Calculated properties

Formula; Space group; Case; measured; Functional; Remark; Result
Ag; -; -; shear modulus 27 GPa (approximate), Young's modulus 82.7 GPa (isotropic), C11 124 GPa (fcc, 298 K), C12 93.7 GPa (single crystal, 298 K), C44 46.12 GPa (single crystal, 293 K, adiabatic); r²SCAN; -; "Fermi-surface average of vF 14.71 10⁵ m/s; G_VRH 29.31 GPa; Hill-averaged Young's modulus 80.32 GPa; elastic stiffness constant C11 123.9 GPa; elastic stiffness constant C12 92.91 GPa; elastic stiffness constant C44 44.83 GPa"
TiAl; P4/nmm, no. 129; -1.5% uniaxial strain along [100], other dimensions held; -; rSCAN; doubtful; Fermi-surface average of vF 2.678 10⁵ m/s
L12 PdAu3; -; -; -; RPBE; doubtful; Fermi-surface average of vF 8.186 10⁵ m/s
InAlNSb; R3m, no. 160; +1% biaxial strain in the (0001) plane; -; r²SCAN; doubtful; Fermi-surface average of vF 4.557 10⁵ m/s
Pt3Cd; Pm-3m, no. 221; -; -; AM05; doubtful; Fermi-surface average of vF 3.876 10⁵ m/s
CaGe2; Cmmm; -; -; LDA; doubtful; Fermi-surface average of vF 7.561 10⁵ m/s
ordered Ga0.5Al0.5; R-3m, no. 166; +3% biaxial strain in the (10-10) plane; -; PBEsol; doubtful; "Fermi-surface average of vF 14.36 10⁵ m/s; strain-induced change in total energy 3.470 meV atom⁻¹"
ordered Si0.5Ge0.5; P63/mmc, no. 194; -; -; r²SCAN; -; Fermi-surface average of vF 12.25 10⁵ m/s